Computed values

orthorhombic MnInGaO4 [Imma] by hybrid DFT (HSE06) → maximum absolute local magnetic moment on Mn (atomic-sphere integration) 4.25 μ_B
Na2CaGe6O14 [C2] by DFT (r2SCAN) → DOS effective mass m_d* of the conduction band 0.39 m0, 300 K effective density of conduction-band states N_C 6.1e+18 cm⁻³, gap to the next-higher conduction band 2.65 eV, m_h 5.8 m0, m*_DOS,h 7.2 m0, VB effective density of states at room temperature 4.9e+20 cm⁻³
tetragonal Pd2CuIn [P4/mmm] by DFT (r2SCAN) → average atomic basin volume of palladium from Bader analysis 17.0 Å3, average atomic basin volume of copper from Bader analysis 12.3 Å3, average atomic basin volume of indium from Bader analysis 14.7 Å3
monoclinic PaNpPu2S4 [P2/m] by hybrid DFT (HSE06) → theoretical E_g 0.0 eV